Simulation summary

SrLaIr (P3m1, No. 156), Ce_La, 1 of 9 replaced by DFT-HSE06 -> substitution energy -0.04 eV
Al6Ge5 (R-3c, No. 167), Br_Ge (4-fold site), 1 of 20 replaced by DFT-PBEsol -> substitution energy 0.88 eV
FeSi-type RuSi (P213), Li substituting for Ru, 1 in 16 by DFT-PBEsol -> substitution energy 0.50 eV
Ba5Sr2Ca5 (C2/m, No. 12), La_Sr, 1 of 6 replaced by DFT-PBEsol -> substitution energy 0.52 eV
CoAlCl6, Ge_Co in a sheet, 1 of 4 replaced by DFT-HSE06 (remark: doubtful: it includes the strain energy of another functional's geometry) -> substitution energy -0.15 eV
La2Pd4As3P (P-4m2, No. 115), Au_Pd (site 1 of 3), 1 of 16 replaced by DFT-r2SCAN -> substitution energy 0.78 eV
Ta3Si5C8 (Pm), Sb substituting for Si (site 4 of 5), 1 in 10 by r2SCAN+SOC (remark: doubtful: it includes the strain energy of another functional's geometry) -> substitution energy 2.06 eV
Mg2MnO3 (C2/m, No. 12), In_Mg, 1 of 8 replaced by DFT (LDA) (remark: doubtful: it includes the strain energy of another functional's geometry) -> substitution energy 4.75 eV
Ba5Al5Sn (P-6m2, No. 187), Bi_Sn, 1 of 4 replaced by DFT-PBEsol -> substitution energy -0.74 eV
L12 NbRu3 (Pm-3m, No. 221), Zn_Nb, 1 of 8 replaced by BLYP (remark: doubtful: it includes the strain energy of another functional's geometry) -> substitution energy 1.65 eV
In4GaAl3P8 (Cm, No. 8), Sn_Al (site 2 of 2), 1 of 6 replaced by DFT-HSE06 -> substitution energy 2.51 eV
quadruple perovskite SrFe4Cu3O12, Ag_Cu, 1 of 6 replaced by r2SCAN+rVV10 (remark: doubtful: it includes the strain energy of another functional's geometry) -> substitution energy 1.55 eV
BaLaCuSe3 (Pnma, No. 62), Sr_La, 1 of 8 replaced by GAM (remark: doubtful: it includes the strain energy of another functional's geometry) -> substitution energy 1.50 eV
Sc3InAl2N6 (Pm, No. 6), Ti_Sc (site 2 of 3), 1 of 6 replaced by r2SCAN+D3(BJ)-ATM -> substitution energy 1.25 eV
Pd2AuSnSb (P3m1, No. 156), Al_Sn, 1 of 6 replaced by DFT-r2SCAN -> substitution energy -0.85 eV
Cs2VF6 (Fm-3m, No. 225), Fe_V, 1 of 4 replaced by BEEF-vdW (remark: doubtful: it includes the strain energy of another functional's geometry) -> substitution energy 3.55 eV